DFT results

crystal	space group	system	method	remark	spin-up minus spin-down electron count in the atom's Voronoi cell [electrons]
silicon	-	pair made of a vacancy and S on a lattice site, charge -1, spin 1/2, about Cs symmetry, nucleus: Si with 3 Si at 2.36 to 2.43 Å, with the most spin, mean of 2 alike	r2SCAN on HSE06 geometries	sensitive to the k-mesh	0.239
4H-silicon carbide	-	pair made of a Si vacancy and a Cl substitutional on C, 4H polytype, charge +2, spin 3/2, on the hexagonal site of Si and the quasi-cubic site of C, about Cs symmetry, nucleus: Si with 4 C at 1.84 to 1.89 Å, 1.84 Å from the atom with the most spin, mean of 4 alike	r2SCAN on HSE06 geometries	a state with opposed spins is lower; the ground state is unsure	0.006
monoclinic HfO2	P21/c	C on O's site, charge +3, spin 1/2, on the O site with 3 Hf at a mean 2.08 Å, about C1 symmetry, nucleus: Hf with 6 O at 2.06 to 2.19 Å and 1 C at 2.31 Å, 2.31 Å from the atom with the most spin	PBEsol on HSE06 geometries	-	0.093